{"compound": "ordered RbPt2Se1.5S1.5", "space_group": "#1", "method": "LAK", "remark": "doubtful: it includes the strain energy of another functional's geometry", "enthalpy of mixing ΔH_mix from the R-3m end members RbPt2Se3 and RbPt2S3 [meV per atom]": 3.872}